Simulation summary

formula, symmetry, functional, result
Hf4Fe2Bi5, P2/m, r²SCAN+rVV10, per-atom electron population of the occupied Bi(6p) states 3.4; DOS-weighted average of E − E_F over occupied Bi 6p states -2.68 eV
ThLiRbO3, "Cmcm, #63", DFT (r2SCAN), per-atom electron population of the occupied O(2p) states 4.9; DOS-weighted average of E − E_VBM over occupied O 2p states -1.43 eV
C6H4Cl8N2P4, "P2_1/c, #14", r²SCAN+rVV10, per-atom electron population of the occupied N(2p) states 3.9; DOS-weighted average of E − E_VBM over occupied N 2p states -5.30 eV; per-atom electron population of the occupied Cl(3p) states 5.2; DOS-weighted average of E − E_VBM over occupied Cl 3p states -2.87 eV
In4PdYb, "Cmcm, #63", DFT (r2SCAN), per-atom electron population of the occupied In(5s) states 1.0; DOS-weighted average of E − E_F over occupied In 5s states -5.63 eV; per-atom electron population of the occupied In(5p) states 2.0; DOS-weighted average of E − E_F over occupied In 5p states -3.13 eV
SrLi4Br6, "Cmcm, #63", DFT (r2SCAN), per-atom electron population of the occupied Br(4p) states 5.7; DOS-weighted average of E − E_VBM over occupied Br 4p states -1.28 eV
RuMnBiO6, "P4_2nm, #102", r²SCAN+U, per-atom electron population of the occupied Bi(6s) states 1.3; DOS-weighted average of E − E_F over occupied Bi 6s states -9.37 eV; per-atom electron population of the occupied Bi(6p) states 1.1; DOS-weighted average of E − E_F over occupied Bi 6p states -5.61 eV; per-atom electron population of the occupied Mn(3d) states 4.9; DOS-weighted average of E − E_F over occupied Mn 3d states -4.32 eV
LiInCr4S8, F-43m, DFT (r2SCAN), per-atom electron population of the occupied In(5s) states 0.9; DOS-weighted average of E − E_VBM over occupied In 5s states -6.87 eV; per-atom electron population of the occupied In(5p) states 1.5; per-atom electron population of the occupied Cr(3d) states 4.7; DOS-weighted average of E − E_VBM over occupied Cr 3d states -1.94 eV; per-atom electron population of the occupied S(3p) states 4.7
Au5Y4Sr, "P4/mmm, #123", DFT (r2SCAN), per-atom electron population of the occupied Y(4d) states 2.2; DOS-weighted average of E − E_F over occupied Y 4d states -2.61 eV; per-atom electron population of the occupied Au(5d) states 9.6; DOS-weighted average of E − E_F over occupied Au 5d states -4.96 eV
RaSrCe2O6, P21/m, DFT (r2SCAN), per-atom electron population of the occupied Ce(5d) states 1.5; DOS-weighted average of E − E_VBM over occupied Ce 5d states -2.21 eV; per-atom electron population of the occupied Ce(4f) states 0.9; DOS-weighted average of E − E_VBM over occupied Ce 4f states -0.93 eV; per-atom electron population of the occupied O(2p) states 4.9; DOS-weighted average of E − E_VBM over occupied O 2p states -1.36 eV
BaZnTi2O6, C2/c, DFT (r2SCAN), per-atom electron population of the occupied O(2p) states 5.1; DOS-weighted average of E − E_VBM over occupied O 2p states -2.05 eV
PtSrGeSi2, "I4mm, #107", DFT (r2SCAN), per-atom electron population of the occupied Si(3p) states 2.8; DOS-weighted average of E − E_F over occupied Si 3p states -3.92 eV
AlNaK2As2, "Ibam, #72", r²SCAN+rVV10, per-atom electron population of the occupied K(3p) states 6.0; DOS-weighted average of E − E_VBM over occupied K 3p states -14.59 eV; per-atom electron population of the occupied Al(3p) states 1.9; per-atom electron population of the occupied As(4s) states 1.6; DOS-weighted average of E − E_VBM over occupied As 4s states -9.68 eV; per-atom electron population of the occupied As(4p) states 4.4
BiMnSbO6, P-31c, r²SCAN+U, per-atom electron population of the occupied Sb(5s) states 0.7; DOS-weighted average of E − E_VBM over occupied Sb 5s states -8.30 eV; per-atom electron population of the occupied Sb(5p) states 1.0; DOS-weighted average of E − E_VBM over occupied Sb 5p states -5.17 eV; per-atom electron population of the occupied O(2p) states 5.0; DOS-weighted average of E − E_VBM over occupied O 2p states -3.19 eV
Ni2CoZr8, "I4/mmm, #139", DFT (r2SCAN), per-atom electron population of the occupied Zr(4d) states 3.1; DOS-weighted average of E − E_F over occupied Zr 4d states -1.60 eV; per-atom electron population of the occupied Co(3d) states 7.8; DOS-weighted average of E − E_F over occupied Co 3d states -2.17 eV; per-atom electron population of the occupied Ni(3d) states 8.8; DOS-weighted average of E − E_F over occupied Ni 3d states -2.16 eV
V2AsN, "P6_3/mmc, #194", DFT (r2SCAN), per-atom electron population of the occupied V(3d) states 3.8; DOS-weighted average of E − E_F over occupied V 3d states -2.63 eV; per-atom electron population of the occupied As(4s) states 1.6; DOS-weighted average of E − E_F over occupied As 4s states -11.97 eV; per-atom electron population of the occupied As(4p) states 3.6; DOS-weighted average of E − E_F over occupied As 4p states -4.05 eV
Fe2O(CO3)2, P321, r²SCAN+U, per-atom electron population of the occupied Fe(3d) states 5.7; DOS-weighted average of E − E_VBM over occupied Fe 3d states -4.89 eV; per-atom electron population of the occupied C(2p) states 1.4; DOS-weighted average of E − E_VBM over occupied C 2p states -5.97 eV; per-atom electron population of the occupied O(2p) states 4.8; DOS-weighted average of E − E_VBM over occupied O 2p states -3.03 eV
Zn2CaCs2S4, "C2/m, #12", r²SCAN+rVV10, per-atom electron population of the occupied Cs(5p) states 6.0; DOS-weighted average of E − E_VBM over occupied Cs 5p states -8.03 eV; per-atom electron population of the occupied Zn(3d) states 10; DOS-weighted average of E − E_VBM over occupied Zn 3d states -6.14 eV; per-atom electron population of the occupied S(3p) states 5.3; DOS-weighted average of E − E_VBM over occupied S 3p states -1.69 eV
Cr5Se8, C2/m, DFT (r2SCAN), per-atom electron population of the occupied Cr(3d) states 4.8; DOS-weighted average of E − E_F over occupied Cr 3d states -2.18 eV; per-atom electron population of the occupied Se(4p) states 4.5; DOS-weighted average of E − E_F over occupied Se 4p states -2.89 eV
TlBaNbSe4, P21/m, r²SCAN+rVV10, per-atom electron population of the occupied Se(4p) states 4.6; DOS-weighted average of E − E_VBM over occupied Se 4p states -1.59 eV
GaZn3Sr3, "C2/m, #12", DFT (r2SCAN), per-atom electron population of the occupied Zn(3d) states 10; DOS-weighted average of E − E_F over occupied Zn 3d states -7.28 eV; per-atom electron population of the occupied Ga(4s) states 1.7; DOS-weighted average of E − E_F over occupied Ga 4s states -5.91 eV; per-atom electron population of the occupied Ga(4p) states 3.5; DOS-weighted average of E − E_F over occupied Ga 4p states -1.65 eV
Ga2PtRhSr, "P4/nmm, #129", DFT (r2SCAN), per-atom electron population of the occupied Rh(4d) states 8.5; DOS-weighted average of E − E_F over occupied Rh 4d states -2.21 eV; per-atom electron population of the occupied Pt(5d) states 9.1; DOS-weighted average of E − E_F over occupied Pt 5d states -3.52 eV; per-atom electron population of the occupied Ga(4s) states 1.3; DOS-weighted average of E − E_F over occupied Ga 4s states -6.61 eV
Ba6Au3Sn, P21/m, DFT (r2SCAN), per-atom electron population of the occupied Sn(5p) states 4.2; DOS-weighted average of E − E_F over occupied Sn 5p states -0.94 eV
GaIn6Ag10, "P-31m, #162", DFT (r2SCAN), per-atom electron population of the occupied Ag(4d) states 9.8; DOS-weighted average of E − E_F over occupied Ag 4d states -5.33 eV; per-atom electron population of the occupied In(5s) states 1.3; DOS-weighted average of E − E_F over occupied In 5s states -5.98 eV; per-atom electron population of the occupied In(5p) states 2.4; DOS-weighted average of E − E_F over occupied In 5p states -3.59 eV
SnAgTi2, "P4/mmm, #123", DFT (r2SCAN), per-atom electron population of the occupied Ti(3d) states 2.9; DOS-weighted average of E − E_F over occupied Ti 3d states -1.70 eV; per-atom electron population of the occupied Ag(4d) states 9.7; DOS-weighted average of E − E_F over occupied Ag 4d states -5.52 eV; per-atom electron population of the occupied Sn(5s) states 1.4; DOS-weighted average of E − E_F over occupied Sn 5s states -8.33 eV
C2H3KN10O3, "P2_1/c, #14", r²SCAN+rVV10, per-atom electron population of the occupied K(3p) states 6.0; DOS-weighted average of E − E_VBM over occupied K 3p states -10.78 eV; per-atom electron population of the occupied C(2p) states 2.0; DOS-weighted average of E − E_VBM over occupied C 2p states -6.21 eV; per-atom electron population of the occupied O(2p) states 4.7; DOS-weighted average of E − E_VBM over occupied O 2p states -2.93 eV
VZnNaO4, "I-4, #82", DFT (r2SCAN), per-atom electron population of the occupied Zn(3d) states 9.9; DOS-weighted average of E − E_VBM over occupied Zn 3d states -3.99 eV; per-atom electron population of the occupied V(3d) states 3.0; DOS-weighted average of E − E_VBM over occupied V 3d states -2.89 eV; per-atom electron population of the occupied O(2p) states 5.0; DOS-weighted average of E − E_VBM over occupied O 2p states -1.95 eV
ZnRh3Mg2Y3, "Amm2, #38", DFT (r2SCAN), per-atom electron population of the occupied Y(4d) states 2.1; DOS-weighted average of E − E_F over occupied Y 4d states -2.35 eV; per-atom electron population of the occupied Rh(4d) states 8.7; DOS-weighted average of E − E_F over occupied Rh 4d states -2.38 eV; per-atom electron population of the occupied Zn(3d) states 10; DOS-weighted average of E − E_F over occupied Zn 3d states -7.24 eV
PdSrLiAs2, "I-4m2, #119", DFT (r2SCAN), per-atom electron population of the occupied Pd(4d) states 9.4; DOS-weighted average of E − E_F over occupied Pd 4d states -3.11 eV; per-atom electron population of the occupied As(4s) states 1.7; DOS-weighted average of E − E_F over occupied As 4s states -11.21 eV; per-atom electron population of the occupied As(4p) states 4.1; DOS-weighted average of E − E_F over occupied As 4p states -3.19 eV
Al4Ga3Zn, "Imm2, #44", DFT (r2SCAN), per-atom electron population of the occupied Zn(3d) states 9.9; DOS-weighted average of E − E_F over occupied Zn 3d states -7.91 eV; per-atom electron population of the occupied Ga(4s) states 1.2; DOS-weighted average of E − E_F over occupied Ga 4s states -5.84 eV; per-atom electron population of the occupied Ga(4p) states 2.2; DOS-weighted average of E − E_F over occupied Ga 4p states -3.75 eV
Ir2YGe2, "P4/nmm, #129", DFT (r2SCAN), per-atom electron population of the occupied Y(4d) states 2.0; DOS-weighted average of E − E_F over occupied Y 4d states -2.81 eV; per-atom electron population of the occupied Ir(5d) states 8.1; DOS-weighted average of E − E_F over occupied Ir 5d states -3.16 eV; per-atom electron population of the occupied Ge(4s) states 1.3; DOS-weighted average of E − E_F over occupied Ge 4s states -9.72 eV
Rh5NiSc2B2, "P4/mbm, #127", DFT (r2SCAN), per-atom electron population of the occupied B(2p) states 2.5; DOS-weighted average of E − E_F over occupied B 2p states -4.49 eV
AuBa3As, "C2/m, #12", r²SCAN+rVV10, per-atom electron population of the occupied As(4p) states 4.9; DOS-weighted average of E − E_F over occupied As 4p states -2.06 eV